r2SCAN run on amorphous 2:2:1 indium-gallium-zinc oxide, In atom (bonded to 6 O; 3.91 Å from the defect) at interstitial H (charge +1; as a hydroxyl; nearest metals Ga at 2.4 Å, Zn at 2.5 Å, Ga at 2.5 Å, Ga at 2.8 Å and In at 2.9 Å) (remark: not checked against measurements; a learned potential made the glass; includes a lasting rearrangement of the glass; without the cell's charged background, about 0.2 eV higher per unit of positive charge; with the core hole its sign may differ) finished: initial-state In 1s binding-energy shift (relative to its element's mean in the defect-free film) = 0.18 eV, initial-state In 1s binding-energy shift (relative to the same atom without the defect) = -0.02 eV
r2SCAN run on amorphous 4:1:1 indium-gallium-zinc oxide, In atom (bonded to 6 O; 3.94 Å from the defect) at an O vacancy (charge 0; the missing O was bonded to 3 In and 1 Zn; nearest metals Zn at 1.9 Å, In at 2.0 Å, In at 2.1 Å, In at 2.3 Å and In at 3.7 Å) (remark: not checked against measurements; a learned potential made the glass; it may ionize in a larger cell; with the core hole its sign may differ) finished: initial-state In 1s binding-energy shift (relative to its element's mean in the defect-free film) = 0.29 eV, initial-state In 1s binding-energy shift (relative to the same atom without the defect) = 0.14 eV
r2SCAN run on low-density amorphous structure of InGaZnO4 at 4.75 grams per cubic centimetre, In atom (with a share of the trapped electrons; neighbours O at 2.14, 2.16 and 2.19 Å; nearest metal Zn at 2.57 Å; 2.28 Å from the defect) at an O vacancy (charge 0; the missing O was bonded to 1 In, 1 Ga and 2 Zn; nearest metals Zn at 2.1 Å, Ga at 2.2 Å, In at 2.3 Å, Zn at 2.4 Å and Zn at 3.0 Å) (remark: not checked against measurements; a learned potential made the glass; with the core hole its sign may differ) finished: initial-state In 1s binding-energy shift (relative to its element's mean in the defect-free film) = -0.08 eV, initial-state In 1s binding-energy shift (relative to the same atom without the defect) = -0.19 eV
r2SCAN run on amorphous 4:2:3 indium-gallium-zinc oxide, In atom (with a share of the trapped electrons; neighbours O at 2.09, 2.16 and 2.33 Å; nearest metal Zn at 2.63 Å; 4.2 Å from the defect) at interstitial H (charge -1; as a hydroxyl; nearest metals Ga at 2.2 Å, Zn at 2.2 Å, Ga at 2.5 Å, Zn at 2.6 Å and In at 3.1 Å) (remark: not checked against measurements; a learned potential made the glass; metals trap two of the electrons, and in HSE06 such forms are almost never as stable as charge +1; includes a lasting rearrangement of the glass; without the cell's charged background, about 0.2 eV higher per unit of positive charge; with the core hole its sign may differ) finished: initial-state In 1s binding-energy shift (relative to its element's mean in the defect-free film) = 0.58 eV, initial-state In 1s binding-energy shift (relative to the same atom without the defect) = 0.35 eV